Computed values

According to r²SCAN+rVV10 with HSE06 band edges, Pm3̄m barium zirconate (110) covered by R3̄ magnesium titanate (101̄4) has a ΔEv (MgTiO₃ relative to BaZrO₃) of -0.610 eV and a ΔEc (MgTiO₃ relative to BaZrO₃) of -0.0225 eV.

At the r²SCAN+rVV10 with HSE06 band edges level, P2₁3 iron monosilicide (110) covered by F4̄3m cadmium telluride (110) shows a ΔEv (CdTe relative to FeSi) of -0.606 eV and a ΔEc (CdTe relative to FeSi) of -0.770 eV.

At the r²SCAN+rVV10 with HSE06 band edges level, Fm-3m MgO(100) on Cmc21 Al4CO4(010) shows a ΔEv (MgO relative to Al₄CO₄) of 0.531 eV and a ΔEc (MgO relative to Al₄CO₄) of 2.01 eV.

At the r²SCAN level, TaVCr (space group Imma, orthorhombic) shows a calculated bandgap energy of 0.00 eV.

At the r²SCAN level, orthorhombic SrPbO3 (space group Pnma) (partner: Pt(111)) shows a W_adh with Pt(111) (DFT, r²SCAN) of 1.55 J/m2, a wetting ratio Wad/2γ with Pt(111) (r²SCAN) of 0.45 and an interfacial energy with Pt(111) (r2SCAN) of 1.17 J/m2.

According to r²SCAN+rVV10 with HSE06 band edges, a Fm3̄m gold(110) contact to Pnma gadolinium scandate (001) (remark: this method failed a lab check: a barrier's change between two metals on one substrate; 4f levels left out) has an electron injection barrier of 4.34 eV and a hole injection barrier of 1.94 eV.

According to r²SCANh, Rb₂K₂Ge₈Si (space group I4mm, tetragonal) has an E_f of -0.11 eV atom⁻¹.

According to r²SCAN, the In₂AsP(001)–PdCoO₂ interface has an interface energy E_int of -1.72 J/m2.

According to r²SCAN+rVV10, a film of P6₃/mmc AuSn(101̄0) on Fm3̄m calcium sulfide (100) has a smallest cross-interface atomic separation of 2.88 Å and a potential step due to the interface dipole of 1.11 eV.

At the r²SCAN+rVV10 level, a film of Fm3̄m platinum(100) on Fd3̄m SrPd₂(111), fit 4 shows a W_sep of 2.94 J/m2, a smallest cross-interface atomic separation of 2.65 Å and a work function difference (Pt minus SrPd₂) of 2.94 eV.

At the r²SCAN level, TaB (space group Cmcm) shows a density ρ of 14.18 g/cm^3, a signed distance to the hull of all other phases (positive above) of -69 meV per atom, an E_coh of 7.96 eV atom⁻¹ and an electronic DOS g(EF) of 0.20 per eV per atom. In the lab, it shows a density of 14.19 g/cm³ (orthorhombic, theoretical density).

According to r²SCAN+rVV10, a film of P6/mmm scandium diboride (112̄0) on 4H silicon carbide (112̄0) has a smallest cross-interface atomic separation of 1.68 Å and a potential step due to the interface dipole of -0.950 eV.

At the PBEsol level, Th₃SnO₄ (space group P4/mmm, tetragonal) shows a shear modulus of 60 GPa and a Young's modulus E of 156 GPa.

According to r²SCAN+rVV10, a film of Fm3̄m rubidium fluoride (100) on Cmc2₁ strontium bismuth tantalate (100) has a smallest cross-interface atomic separation of 2.29 Å.

According to r²SCAN, Ti₆AgIn (space group Amm2, orthorhombic) has an average volume per atom of 17.9 Å³ per atom.

According to r²SCAN+rVV10, Fm-3m NaBr(100) on I-42d CuInSe2(110), fit 3 has a W_sep of 0.198 J/m2, a smallest cross-interface atomic separation of 2.84 Å and a potential step due to the interface dipole of -0.781 eV.

At the r²SCAN level, the gallium phosphide (100)–aluminum interface shows an interface energy E_int of 0.339 J/m2.

At the r²SCAN+rVV10 level, Fm-3m ZrN(100) on R-3c GaF3(11-20) shows a smallest cross-interface atomic separation of 2.15 Å and a potential step due to the interface dipole of -3.77 eV.

At the r²SCAN+rVV10 level, P63/mmc CuAlO2(11-20) on Pmc21 AlGaN2(100) [wurtzite (11-20)] shows a W_sep of 2.08 J/m2, a smallest cross-interface atomic separation of 1.88 Å and a potential step due to the interface dipole of -0.101 eV.

According to r²SCAN+rVV10, Fm-3m LiF(100) on P-3m1 La2O2Se(01-11) has a W_sep of 0.381 J/m2, a smallest cross-interface atomic separation of 1.99 Å and a potential step due to the interface dipole of -0.467 eV.

According to r²SCAN+rVV10 with HSE06 band edges, Pm-3m HoRh(111) on P63/mmc BN(0001) (remark: this method failed a lab check: a barrier's change between two metals on one substrate; 4f levels left out) has an electron injection barrier of 2.14 eV and a hole injection barrier of 3.38 eV.

According to r²SCAN+rVV10, a film of Fm3̄m sodium bromide (100) on P6₃mc cadmium sulfide (101̄0) has a W_sep of 0.295 J/m2, a smallest cross-interface atomic separation of 2.80 Å and a potential step due to the interface dipole of -0.751 eV.

At the r²SCAN+rVV10 level, a film of Pm3̄m potassium zinc fluoride (100) on Pm3̄m potassium magnesium fluoride (100) shows a W_sep of 1.38 J/m2, a smallest cross-interface atomic separation of 1.98 Å and a potential step due to the interface dipole of -1.05 eV.

According to HSE06 with spin–orbit coupling, the AlGaN (Al fraction 0.1875)–AlGaN (Al fraction 0.3125) heterointerface on a (0001) Al₀.₁₈₇₅Ga₀.₈₁₂₅N substrate has a ΔEc (Al₀.₃₁₂₅Ga₀.₆₈₇₅N relative to Al₀.₁₈₇₅Ga₀.₈₁₂₅N) of 0.132 eV, a calculated bandgap of Al₀.₁₈₇₅Ga₀.₈₁₂₅N of 3.60 eV and a calculated bandgap of Al₀.₃₁₂₅Ga₀.₆₈₇₅N of 3.85 eV.